Computed values

Q: What does PET-OMat-S (machine-learned potential) give for Al5Cu2Ni in Pmm2, no. 25?
A: The atomic volume is 14.0 Å3/atom.

Task: estimate the r²SCAN result for GaAlIn6Te8 in Amm2, no. 38.
Answer: formation energy per atom -0.40 eV/atom

Q: What does PET-OMat-S (machine-learned potential) give for Ni3Pt3FeMn in Pmm2, no. 25?
A: The softest optical mode frequency at q = 0 (negative if unstable) is 87.05 cm-1.

Task: estimate the PET-MAD-S 1.6 (machine-learned potential) result for B3ScAl2N6 in P31m, no. 157.
Answer: formation energy per atom -1.02 eV/atom